DFT results

We ran rev-vdW-DF2//r2SCAN+rVV10 on the reaction Ru(EtCp)2 → Ru(EtCp)* + EtCp* (Ru(EtCp)2 = bis(ethylcyclopentadienyl)ruthenium) at a full inhibitor layer of butylphosphonic acid (bound by BuPO3H2 → PC4H10O3* + ½ H2; 5.4 per nm²), less one molecule per cell, on bare Co(0001) slab (1.47 nm² periodic slab model) (remark: not checked against measurements; a surface atom is drawn up, over an unknown barrier; from a constrained structure, not a true saddle) and found that its transition-state energy relative to the separated reactants is 4.95 eV, its surface reaction barrier starting from the adsorbed state is 5.63 eV and its change in transition-state energy on inhibition, inhibited minus uninhibited, most favourable site on each surface is 5.33 eV.

We ran r2SCAN+rVV10 on the reaction O-H* + HfCl4 → O-HfCl3* + HCl at a full inhibitor layer of butyl(dimethylamino)dimethylsilane (bound by SiMe2(nBu)(NMe2) + H* → SiC6H15* + C2H7N; 2.5 per nm²), less one molecule per cell, on amorphous HfO₂ film surface with an areal OH density of 6.7/nm² (1.19 nm² periodic slab model) (remark: not checked against measurements; one patch of a glass that a learned potential made) and found that its transition-state energy relative to the separated reactants is -0.54 eV, its surface reaction barrier starting from the adsorbed state is 1.11 eV, its change in transition-state energy on inhibition, inhibited minus uninhibited, most favourable site on each surface is 1.10 eV, its reaction energy to the adsorbed products, relative to the separated reactants is -0.66 eV and its overall energy change of reaction from isolated reactants to isolated products is -0.47 eV.

We ran rev-vdW-DF2//r2SCAN+rVV10 on the reaction MoCl5 → MoCl4* + Cl* at a full inhibitor layer of butanethiol (bound by BuSH → C4H9S* + ½ H2; 5.9 per nm²), less one molecule per cell, on bare Cu(100) slab (1.01 nm² periodic slab model) (remark: not checked against measurements; an inhibitor lifts off the surface, over an unknown barrier; includes a rearrangement of the surface; the inhibitors move aside, over an unknown barrier; the reference layer relaxed to a lower form; the top may be a constrained point on the way into the layer) and found that its transition-state energy relative to the separated reactants is 0.28 eV and its change in transition-state energy on inhibition, inhibited minus uninhibited, most favourable site on each surface is 3.23 eV.

When the reaction O-[C3H9Si]* + Si(OH)(OtBu)3 → O-Si(OtBu)3* + [C3H9Si]OH (Si(OH)(OtBu)3 = tris(tert-butoxy)(hydroxy)silane) at a full inhibitor layer of (dimethylamino)trimethylsilane (bound by SiMe3(NMe2) + H* → SiC3H9* + C2H7N; 2.8 per nm²) on amorphous SiO2 with 4.1 OH per nm² (1.45 nm² cell) is calculated with HSE06-D3(BJ)//r2SCAN+rVV10 (remark: not checked against measurements; from a constrained structure, not a true saddle; one patch of a glass that a learned potential made; the slab has a lower form), the transition-state energy relative to the separated reactants is 3.09 eV and the surface reaction barrier starting from the adsorbed state is 3.89 eV.

When the reaction HfCp(NMe2)3 → Hf(C5H5)(NMe2)2* + NMe2* (HfCp(NMe2)3 = (cyclopentadienyl)tris(dimethylamido)hafnium) at a full inhibitor layer of (dimethylamino)dimethyl(octyl)silane (bound by SiMe2(nOct)(NMe2) → SiC12H28N* + ½ H2; 1.9 per nm²), less one molecule per cell, on bare Ru(0001) slab (1.57 nm² periodic slab model) is calculated with optB88-vdW//r2SCAN+rVV10 (remark: not checked against measurements; the inhibitors move aside, over an unknown barrier; the reference layer relaxed to a lower form), the transition-state energy relative to the separated reactants is 0.59 eV, the surface reaction barrier starting from the adsorbed state is 1.96 eV, the change in transition-state energy on inhibition, inhibited minus uninhibited, most favourable site on each surface is 2.30 eV and the reaction energy to the adsorbed products, relative to the separated reactants is 0.06 eV.

When the reaction [C4H9S]* + WOCl4 → Cl* + [C4H9S]WOCl3* at a full inhibitor layer of butanethiol (bound by BuSH → C4H9S* + ½ H2; 5.6 per nm²), less one molecule per cell, on bare TiN(100) (1.78 nm² cell) is calculated with optB88-vdW//r2SCAN+rVV10 (remark: not checked against measurements; other bonds change too; the reference layer relaxed to a lower form; the top may be a constrained point on the way into the layer), the transition-state energy relative to the separated reactants is -0.48 eV.

When the reaction C11H26NSi* + H2O → C11H27NOSi + H* at a full inhibitor layer of (dimethylamino)dimethyl(octyl)silane (bound by SiMe2(nOct)(NMe2) → SiC11H26N* + CH3*; 1.3 per nm²) on bare W(110) (1.48 nm² cell) is calculated with RPBE//r2SCAN+rVV10 (remark: r2SCAN+rVV10 missed its lab check on layers' densities and losses; crowded by its periodic images; the reference surface relaxed to a lower form), the transition-state energy relative to the separated reactants is 1.86 eV.

When the reaction O-H* + Hf(NMe2)4 → O-Hf(NMe2)3* + HNMe2 (Hf(NMe2)4 = tetrakis(dimethylamido)hafnium) at a full inhibitor layer of butylphosphonic acid (bound by BuPO3H2 + OH* → PC4H10O3* + H2O; 1.4 per nm²), less one molecule per cell, on a-WO₃ with 4.1 OH/nm² (W native oxide model) (1.46 nm² periodic slab model) is calculated with r2SCAN+rVV10 (remark: not checked against measurements; from a constrained structure, not a true saddle; may be too low, as electrons probably enter the slab's coarsely sampled conduction band; one patch of a glass that a learned potential made; the true top may be higher), the transition-state energy relative to the separated reactants is -0.92 eV and the change in transition-state energy on inhibition, inhibited minus uninhibited, most favourable site on each surface is 0.48 eV.